Calculated properties

Crystal	System	Method	Remark	Isotropic ²⁹Si hyperfine coupling a [MHz]	Axial ²⁹Si hyperfine coupling b (A∥ = a + 2b) [MHz]
diamond cubic silicon	complex formed by a substitutional zinc atom and the vacancy, charge -1, spin 1/2, about Cs symmetry, nucleus: Si with 4 Si at 2.36 to 2.38 Å, 4.01 Å from the atom with the most spin	DD-PBE0 on HSE06 geometries	the isotropic part lacks core polarization	-11.7	-1.92
4H-silicon carbide	complex formed by fluorine on the carbon site and fluorine in an interstitial position, 4H polytype, charge +1, spin 1/2, on the quasi-cubic site of C, about C1 symmetry, nucleus: Si with 1 F at 1.76 Å and 3 C at 1.83 to 1.85 Å, 3.51 Å from the atom with the most spin	PBEsol on HSE06 geometries	probably depends on the cell's size; the isotropic part lacks core polarization	-12.2	-7.86
low quartz (silica)	zirconium on the silicon site, charge -1, spin 1/2, about C2 symmetry, nucleus: Si with 4 O at 1.60 to 1.62 Å, 4.96 Å from the atom with the most spin, mean of 2 alike	r2SCAN on HSE06 geometries	a lower, rearranged state exists; the isotropic part lacks core polarization	-6.98	-0.24
beta-silicon nitride	complex formed by magnesium on the silicon site and a vacancy on the nitrogen sublattice, charge 0, spin 1/2, on the N site with 3 Si at a mean 1.73 Å, about Cs symmetry, nucleus: Si with 4 N at 1.72 to 1.76 Å, 4.75 Å from the atom with the most spin, mean of 2 alike	r2SCAN on HSE06 geometries	this charge is never the stable one; the isotropic part lacks core polarization	-7.09	-0.45